## PtAg in Pmmn, substitutional gold on the silver site, 1 out of 16
DFT-r2SCAN results
density of states within about 0.4 eV of the Fermi level: 0.424 states/eV per atom

## TiNbGa₆ in P4/mmm, substitutional lead on the gallium site (next to 8 Ga and 4 Nb), 1 out of 24
r2SCAN+SOC results
density of states within about 0.4 eV of the Fermi level: 0.248 states/eV per atom

## Hf3TaS2Se6 in P2/m, neutral Se vacancy (next to 1 Hf and 2 Ta), 36-atom cell
vdW-DF-C09 results
density of states within about 0.4 eV of the Fermi level: 0.258 states/eV per atom

## MgAg2TeSe4 in Imma
v2-sregTM results
density of states within about 0.4 eV of the Fermi level: 0.309 states/eV per atom

## Hf₄Co₇Ge₆ in Im-3m
optB88-vdW results
density of states within about 0.4 eV of the Fermi level: 0.524 states/eV per atom

## Mn₆BSiGe in P-6
DFT-PBEsol results
density of states within about 0.4 eV of the Fermi level: 0.909 states/eV per atom
spin polarisation near the Fermi level: 45.60 %
largest spin moment on one atom: 2.079 μB
energy of mixing from Mn6BGe2 and Mn6BSi2 in the P-62m structure: 1.572 meV/atom

## V2HfTa2C5 in R3m
r2SCAN+SOC results
density of states within about 0.4 eV of the Fermi level: 0.355 states/eV per atom

## D019 MoCo3 in P63/mmc, Rh substituting for Co, 1 in 18
DFT-r2SCAN results
density of states within about 0.4 eV of the Fermi level: 0.713 states/eV per atom
spin polarisation near the Fermi level: 1.42 %
net spin moment of the cell: 11.63 μB
largest spin moment on one atom: 0.970 μB